First-principles data

Within r2SCAN+rVV10, amorphous HfO<sub>2</sub> bearing 6.7 OH per nm², with adsorbed H<sub>2</sub> (coverage 0.84 per nm², intact) (remark: one small patch, and a learned potential made the glass) is found to have a shortest nonbonded distance from adsorbate H to surface Hf of 2.81 Å and a largest change in H-H bond length on adsorption of 0.007 Å.